DFT results

The reaction O-H* + Ru(EtCp)(NC4H4) → O-Ru(EtCp)* + pyrrole (Ru(EtCp)(NC4H4) = (ethylcyclopentadienyl)(pyrrolyl)ruthenium) at a full inhibitor layer of bis(dimethylamino)dimethylsilane (bound by SiMe2(NMe2)2 + H* → SiC4H12N* + C2H7N; 0.7 per nm²) on methylated amorphous SiO2 (a model of SiOCH), with 2.8 Si-CH3 and 1.4 OH per nm² (1.45 nm² cell) was studied in ωB97M-V//r2SCAN+rVV10 (remark: not checked against measurements; from a constrained structure, not a true saddle; one patch of a glass that a learned potential made; the slab may have a lower form; the true top may be higher), where its E_TS relative to the separated reactants equals 0.46 eV, its transition-state energy relative to the adsorbed state equals 1.24 eV and its change in transition-state energy due to the inhibitor (inhibited − uninhibited, most favorable site on each) equals 0.19 eV.

Within r2SCAN+rVV10, the reaction N-H* + TiCl4 → N-TiCl3* + HCl at a full inhibitor layer of acetic acid (bound by AcOH + NH2* → C2H3O2* + NH3; 4.3 per nm²), less one molecule per cell, on amorphous Si3N4, surface groups: 4.3 NH2/nm² + 4.3 NH/nm² (slab cell with a surface area of 1.16 nm²) (remark: not checked against measurements; its edge-sharing tetrahedra may be unusually reactive; one patch of a glass that a learned potential made; the slab has a lower form) is found to have an E_TS relative to the separated reactants of -0.15 eV, a transition-state energy relative to the adsorbed state of 1.28 eV, a reaction energy with the products still adsorbed, referenced to the separated reactants of -0.39 eV and a ΔE, separated reactants → separated products of -0.35 eV.

Within r2SCAN+rVV10, the reaction [C4H9S]* + HfCp(NMe2)3 → NMe2* + [C4H9S]Hf(C5H5)(NMe2)2 (HfCp(NMe2)3 = (cyclopentadienyl)tris(dimethylamido)hafnium) at a full inhibitor layer of butanethiol (bound by BuSH → C4H9S* + ½ H2; 5.7 per nm²), less one molecule per cell, on pristine Ru(0001) (slab cell with a surface area of 1.57 nm²) (remark: not checked against measurements; from a constrained structure, not a true saddle) is found to have an E_TS relative to the separated reactants of 4.30 eV and a transition-state energy relative to the adsorbed state of 5.04 eV.

The reaction HfI4 → HfI3* + I* at a full inhibitor layer of butylphosphonic acid (bound by BuPO3H2 → PC4H10O3* + ½ H2; 5.4 per nm²), less one molecule per cell, on pristine W(110) (slab cell with a surface area of 1.48 nm²) was studied in rev-vdW-DF2//r2SCAN+rVV10 (remark: not checked against measurements; the inhibitors move aside, over an unknown barrier; the reference layer relaxed to a lower form; the top may be a constrained point on the way into the layer), where its E_TS relative to the separated reactants equals 1.15 eV and its change in transition-state energy due to the inhibitor (inhibited − uninhibited, most favorable site on each) equals 5.86 eV.